Simulation summary

Crystal & Space group & System & Theory & Remark & Result \\
\hline
monoclinic (P21/c) Hf$_{0.5}$Zr$_{0.5}$O$_2$ with Gd on 12.5% and Ge on 6.25% of cation sites and compensating vacancies on 3.12% of O sites & - & 0 GPa, Hf$_{13}$Zr$_{13}$Gd$_4$Ge$_2$O$_{62}$ quasirandom supercell, single configuration & LDA & not checked against measurements; the cell is held, and may deform if free & direction-averaged optical permittivity 4.98 \\
a-Ta$_2$O$_5$ with a surface OH coverage of 4.7 per nm² & - & reaction O-H* + Mo(NtBu)2(NMe2)2 → O-Mo(NtBu)2(NMe2)* + HNMe2 (Mo(NtBu)2(NMe2)2 = bis(tert-butylimido)bis(dimethylamido)molybdenum), lateral cell area 1.27 nm², under 10 Pa of gas & transition-state theory on HSE06-D3(BJ)//r²SCAN+rVV10 & r2SCAN+rVV10 missed its lab check on sticking probabilities; a lower, reacted state exists; an upper limit; crowded by its periodic images; no saddle was found; one patch of a glass that a learned potential made; the slab has a lower form & log10 of net reaction events per site per second at 150 °C, disregarding competing reactions 4.2; log10 of net reaction events per site per second at 250 °C, disregarding competing reactions 4.1; log10 of net reaction events per site per second at 350 °C, disregarding competing reactions 4.1; log10 of net reaction events per site per second at 450 °C, disregarding competing reactions 4.0 \\
OH-terminated amorphous SiO$_2$ (4.1 OH nm⁻²) & - & band of the rock of CH3 bonded to N (the 3rd highest in wavenumber of 4 such; one mode per cell) at the reacting site before the step O-H* + O-SiMe2(NMe2)* → (O)2SiMe2* + HNMe2 (earlier: SiMe2(NMe2)2 binds at O-H and loses NMe2 as HNMe2), 1.5 nm² surface cell & GGA-PBEsol & not checked against measurements; one small patch, and a learned potential made the glass & per-cell infrared absorption intensity for light polarized normal to the surface 0.4 km/mol \\
(21$\bar{3}$0) 180° domain wall in wurtzite CuI & - & stepped IDB* (a kink each 2½ cells), propagating through movement of those kinks & r²SCAN+rVV10 & - & mean Cu bond length in the bulk-like region of a domain 2.589 Å; d$_{mean}$(Cu) at the domain wall 2.618 Å; average Cu bond length in the activated state for wall propagation 2.610 Å \\
amorphous Al$_2$O$_3$ capacitor with Mo(110) electrodes and 6.2 excess O atoms per nm² & - & Al atom (bonded to 4 O at 1.77 to 1.79 Å; 3.2 Å into the amorphous Al2O3 from the electrode's outer plane) in a stack & PBEsol ΔSCF on r²SCAN geometries & atoms' shifts narrowly missed their lab check; one small model of the interface; the stack has a lower, rebuilt form; the shift's zero is unsure by a few tenths of an eV; the frozen core made Al's shifts 12% off in test molecules & Al 2p core-electron binding energy shift (ΔCEBE), zeroed at the mean for amorphous Al$_2$O$_3$ lying 3 to 5.5 Å from the metal 0.14 eV; initial-state Al 2p binding-energy shift, referenced to the average in the a-Al$_2$O$_3$ at 3–5.5 Å from the metal 0.30 eV; electronic relaxation contribution to the Al 2p BE shift vs. the average over aluminum atoms 3 to 5.5 Å from the metal in amorphous Al$_2$O$_3$ -0.16 eV \\
reaction IrCp(CO)2* → Ir(cyclo[CCHCHCHCH])(CO)2* + H* on Al/Ir-terminated IrAl(110) & - & - & rev-vdW-DF2 & this method missed its lab check & intrinsic activation energy of the surface step, from the adsorbed reactant 0.68 eV; transition-state level on the energy profile, with the gas-phase reactant as zero -2.19 eV \\
diamond cubic silicon & Fd$\bar{3}$m & vacancy–Te complex (VSi–TeSi), charge +1, spin 1/2, about Cs symmetry, nucleus: Si with 4 Si at 2.35 to 2.36 Å, 5.91 Å from the atom with the most spin, mean of 2 alike & HSE & the isotropic part lacks core polarization & eigenvalue of A(²⁹Si) closest to zero -8.69 MHz; ²⁹Si principal hyperfine coupling constant (intermediate in magnitude) -9.12 MHz; largest-magnitude principal component of A(²⁹Si) -14.9 MHz \\
4H-silicon carbide & - & Ca substitutional on Si (CaSi), ground-state configuration in each charge state & DD-r²SCAN & not checked against measurements & (-1/-2) charge transition level above the VBM 1.77 eV; pressure coefficient of the (-1/-2) transition level relative to the valence band maximum 7 meV/GPa; d[E$_C$ − ε(-1/-2)]/dP -4 meV/GPa \\
initially bare Si0.5Ge0.5(100), with buckled dimers (p(2×2)), after adsorbing 3.3 HF per nm² & - & reaction HF(g) → HF(surface, split or whole), 1.23 nm² cell & (RPA+rSE)@PBEsol//r²SCAN+rVV10 & r2SCAN+rVV10 missed its lab check on metals; one random arrangement of the alloy & mean energy change of the reaction on going from zero to this coverage -2.78 eV \\
isolated system of one neutral oxygen atom and one neutral iron atom & - & lowest state found, head-on (180° c.m. scattering), c.m. energies & scalar-relativistic LDA & not checked against measurements & closest-approach distance at 1000 eV 0.3747 Å; closest-approach distance at 3000 eV 0.2332 Å \\
CH$_3$ on I-precovered Ir(111) (5.8 I/nm²) & - & supercell area of 1.03 nm² & r²SCAN+rVV10//rev-vdW-DF2 & the same calculation in rev-vdW-DF2 missed its lab check on clean surfaces & E$_{ads}$ (negative if bound) -2.09 eV; adsorption energy relative to that on the clean surface (positive = destabilized) 0.06 eV \\
gas-phase dissociation ScCl3(SMe2) → ScCl2(SMe2) + Cl & - & - & PBE0-D3(BJ)//ωB97X-D3(BJ) & not checked against measurements & bond cleavage energy at 0 K 5.29 eV \\